DFT results

## Mg2Y (I41/amd)
GGA-PBEsol results
N(E) within ~0.4 eV of E_F: 0.988 states/eV per atom

## tetragonal V2Co2Au (P4/mbm)
HSEsol results
N(E) within ~0.4 eV of E_F: 0.591 states/eV per atom